{"compound": "SiBrCl", "space_group": "P21/m", "method": "HSE06", "computed minimum direct band gap [eV]": 2.76}
{"compound": "ordered MnSe0.75S0.25", "space_group": "P-6m2", "method": "HSE06", "computed minimum direct band gap [eV]": 2.63}
{"compound": "NaAgSe", "space_group": "Pnma", "method": "HSE06", "computed minimum direct band gap [eV]": 0.83}
{"compound": "CsLaNb2O7", "space_group": "P4/mmm", "method": "HSE06", "computed minimum direct band gap [eV]": 3.38, "mass per unit volume [g/cm^3]": 5.48, "energy relative to competing phases [meV atom⁻¹]": 13}
{"compound": "ZrSeS", "space_group": "P3m1", "method": "HSE06", "computed minimum direct band gap [eV]": 2.05}
{"compound": "CaPb2F6", "space_group": "Immm", "method": "HSE06", "computed minimum direct band gap [eV]": 6.17}
{"compound": "FeGeS", "space_group": "P21/c", "method": "r²SCAN", "computed minimum direct band gap [eV]": 0.63}
{"compound": "Sr2HgF6", "space_group": "Immm", "method": "HSE06", "computed minimum direct band gap [eV]": 5.05}
{"compound": "CrRuP4", "space_group": "P2/m", "method": "HSE06", "computed minimum direct band gap [eV]": 1.15}
{"compound": "ordered In0.5Al0.5As0.25P0.75", "space_group": "Pc", "method": "HSE06", "computed minimum direct band gap [eV]": 2.32}
{"compound": "Ge3Te2I2", "space_group": "R-3m", "method": "HSE06", "computed minimum direct band gap [eV]": 1.10}
{"compound": "BaScO2(OH)", "space_group": "Pmc21", "method": "r²SCAN", "computed minimum direct band gap [eV]": 4.30}